Simulation summary

At the r2SCAN+rVV10 level, an Al atom (in CH3Al; bonded to C, and to 3 O of the surface) of reacted AlMe3 (split into CH3Al (on O), CH3 (on O) and CH3CuO (with CuO from the slab, with no bond to the surface)) on clean Cu2O(111) surface (surface coverage 0.81 nm⁻²) (remark: another termination may be more stable; the surface is metastable, as it has a lower form; includes a rearrangement of the slab; other products may be lower) shows a length of the Al–C bond of 1.94 Å, a minimum Al–O bond distance to the substrate of 1.77 Å, a d_max(Al–O_surf) of 1.80 Å and a height h above the top non-H atom of the adsorbate-free slab of 1.2 Å.